| compound | system | functional | entropy at 298 K and 1 bar relative to the separated reactants [J/(mol K)] | Mo-Si distance (additional bond between the two reactants) [Å] | Mo-Si Mayer bond order (additional bond between the two reactants) | Mo-H distance (additional bond between the two reactants) [Å] | Mo-H Mayer bond order (additional bond between the two reactants) | total Hirshfeld charge on the first reactant's atoms [e] |
|---|---|---|---|---|---|---|---|---|
| reactant complex of the gas-phase reaction Mo(MeCp)(CO)(NO) + Si(OH)(CH3)(OSiH3)2 → MoH(OSi(CH3)(OSiH3)2)(MeCp)(CO)(NO) | singlet; second reactant: a molecular model of a silanol beside a methyl; surface modeled: a low-k organosilicate | ωB97X-D3(BJ) | -225.0 | 2.49 | 0.76 | 1.72 | 0.61 | 0.19 |